{"formula": "Ti-Ta-Al compound TiTaAl6", "sg": "P4/mmm", "case": "(001) plane strained biaxially by +0.5%", "xc": "PET-MAD-S 1.6 (machine-learned potential)", "elastic strain energy [meV atom⁻¹]": 0.681, "avg. in-plane stress (+ = tension) [GPa]": 1.369}